Calculated properties

According to r²SCAN with spin–orbit coupling, electrons as charge carriers in C6H3KN2O4 [Cc] has a Seebeck coefficient at 300 K (doping 1e+18 per cm³) of -630 μV/K, a Seebeck coefficient at 300 K (doping 1e+19 per cm³) of -432 μV/K, a Seebeck coefficient at 300 K (doping 1e+20 per cm³) of -239 μV/K and a Seebeck coefficient at 300 K (doping 1e+21 per cm³) of -81 μV/K.
According to r²SCAN with spin–orbit coupling, electrons as charge carriers in Ga3CuAs2Te2 [P-4m2] (remark: The undoped crystal's own electrons and holes change the coefficient by 10 μV/K or more up to 10¹⁸ per cm³ at 600 K and up to 10¹⁹ at 900 K, and the second set's often at heavier doping and lower temperature too. Those values hang on the gap, and on giving electrons and holes the same relaxation time. r2SCAN usually makes a gap too narrow. HSE06 gives these bands a gap of 0.80 eV) has a Seebeck coefficient at 300 K (doping 1e+18 per cm³) of -270 μV/K, a Seebeck coefficient at 300 K (doping 1e+19 per cm³) of -143 μV/K and a Seebeck coefficient at 300 K (doping 1e+20 per cm³) of -53 μV/K.
According to r²SCAN with spin–orbit coupling, electrons as charge carriers in CdRb2O2 [Pbcn] has a Seebeck coefficient at 300 K (doping 1e+18 per cm³) of -370 μV/K, a Seebeck coefficient at 300 K (doping 1e+19 per cm³) of -183 μV/K and a Seebeck coefficient at 300 K (doping 1e+20 per cm³) of -54 μV/K.
At the HSE06 level, electrons as charge carriers in Bi2PrO4Br [P4/mmm] shows a Seebeck coefficient at 300 K (doping 1e+18 per cm³) of -337 μV/K, a Seebeck coefficient at 300 K (doping 1e+19 per cm³) of -155 μV/K and a Seebeck coefficient at 300 K (doping 1e+20 per cm³) of -44 μV/K.
At the HSE06 with spin–orbit coupling level, electrons as charge carriers in MoV2O8 [Cmm2] shows a Seebeck coefficient at 300 K (doping 1e+18 per cm³) of -550 μV/K, a Seebeck coefficient at 300 K (doping 1e+19 per cm³) of -354 μV/K, a Seebeck coefficient at 300 K (doping 1e+20 per cm³) of -175 μV/K and a Seebeck coefficient at 300 K (doping 1e+21 per cm³) of -69 μV/K.
According to r²SCAN with spin–orbit coupling, electrons as charge carriers in Mg3Ba2H10 [C2/m] has a Seebeck coefficient at 300 K (doping 1e+18 per cm³) of -496 μV/K, a Seebeck coefficient at 300 K (doping 1e+19 per cm³) of -302 μV/K, a Seebeck coefficient at 300 K (doping 1e+20 per cm³) of -131 μV/K and a Seebeck coefficient at 300 K (doping 1e+21 per cm³) of -30 μV/K.
According to r²SCAN with spin–orbit coupling, electrons as charge carriers in SbO2 [Pnna] has a Seebeck coefficient at 300 K (doping 1e+18 per cm³) of -528 μV/K, a Seebeck coefficient at 300 K (doping 1e+19 per cm³) of -331 μV/K, a Seebeck coefficient at 300 K (doping 1e+20 per cm³) of -146 μV/K and a Seebeck coefficient at 300 K (doping 1e+21 per cm³) of -34 μV/K.
At the HSE06 level, electrons as charge carriers in α-SmB3O6 shows a Seebeck coefficient at 300 K (doping 1e+18 per cm³) of -712 μV/K, a Seebeck coefficient at 300 K (doping 1e+19 per cm³) of -513 μV/K, a Seebeck coefficient at 300 K (doping 1e+20 per cm³) of -315 μV/K and a Seebeck coefficient at 300 K (doping 1e+21 per cm³) of -122 μV/K.
According to r²SCAN with spin–orbit coupling, p-type transport in GaMg2AgSe4 [I-42m] has a Seebeck coefficient at 300 K (doping 1e+18 per cm³) of 626 μV/K, a Seebeck coefficient at 300 K (doping 1e+19 per cm³) of 431 μV/K, a Seebeck coefficient at 300 K (doping 1e+20 per cm³) of 259 μV/K and a Seebeck coefficient at 300 K (doping 1e+21 per cm³) of 124 μV/K.
According to r²SCAN with spin–orbit coupling, holes in Cd2(SO4)(OH)2 [C2/c] has a Seebeck coefficient at 300 K (doping 1e+18 per cm³) of 624 μV/K, a Seebeck coefficient at 300 K (doping 1e+19 per cm³) of 426 μV/K, a Seebeck coefficient at 300 K (doping 1e+20 per cm³) of 236 μV/K and a Seebeck coefficient at 300 K (doping 1e+21 per cm³) of 89 μV/K.
At the r²SCAN with spin–orbit coupling level, electrons as charge carriers in Zr2SrF10 [C2/c] shows a Seebeck coefficient at 300 K (doping 1e+18 per cm³) of -677 μV/K, a Seebeck coefficient at 300 K (doping 1e+19 per cm³) of -479 μV/K, a Seebeck coefficient at 300 K (doping 1e+20 per cm³) of -281 μV/K and a Seebeck coefficient at 300 K (doping 1e+21 per cm³) of -92 μV/K.
At the HSE06 with spin–orbit coupling level, p-type transport in TeO2 [Ima2] shows a Seebeck coefficient at 300 K (doping 1e+18 per cm³) of 659 μV/K, a Seebeck coefficient at 300 K (doping 1e+19 per cm³) of 461 μV/K, a Seebeck coefficient at 300 K (doping 1e+20 per cm³) of 266 μV/K and a Seebeck coefficient at 300 K (doping 1e+21 per cm³) of 102 μV/K.
At the HSE06 with spin–orbit coupling level, holes in Ag4P2S7 [C2/c] shows a Seebeck coefficient at 300 K (doping 1e+18 per cm³) of 598 μV/K, a Seebeck coefficient at 300 K (doping 1e+19 per cm³) of 400 μV/K, a Seebeck coefficient at 300 K (doping 1e+20 per cm³) of 208 μV/K and a Seebeck coefficient at 300 K (doping 1e+21 per cm³) of 51 μV/K.
According to r²SCAN with spin–orbit coupling, p-type transport in SiTe [Cm] (remark: The undoped crystal's own electrons and holes change the coefficient by 10 μV/K or more up to 10¹⁸ per cm³ at 600 K and up to 10¹⁹ at 900 K, and the second set's often at heavier doping and lower temperature too. Those values, of which some even have their sign reversed, hang on the gap, and on giving electrons and holes the same relaxation time. r2SCAN usually makes a gap too narrow. HSE06 gives these bands a gap of 0.92 eV) has a Seebeck coefficient at 300 K (doping 1e+18 per cm³) of 549 μV/K, a Seebeck coefficient at 300 K (doping 1e+19 per cm³) of 351 μV/K, a Seebeck coefficient at 300 K (doping 1e+20 per cm³) of 163 μV/K and a Seebeck coefficient at 300 K (doping 1e+21 per cm³) of 42 μV/K.
At the r²SCAN with spin–orbit coupling level, p-type transport in La2SiO4CN2 [P2_1/c] shows a Seebeck coefficient at 300 K (doping 1e+18 per cm³) of 680 μV/K, a Seebeck coefficient at 300 K (doping 1e+19 per cm³) of 482 μV/K, a Seebeck coefficient at 300 K (doping 1e+20 per cm³) of 286 μV/K and a Seebeck coefficient at 300 K (doping 1e+21 per cm³) of 108 μV/K.
According to r²SCAN with spin–orbit coupling, holes in Zn2Si2As3P [C2] has a Seebeck coefficient at 300 K (doping 1e+18 per cm³) of 399 μV/K, a Seebeck coefficient at 300 K (doping 1e+19 per cm³) of 226 μV/K, a Seebeck coefficient at 300 K (doping 1e+20 per cm³) of 117 μV/K and a Seebeck coefficient at 300 K (doping 1e+21 per cm³) of 47 μV/K.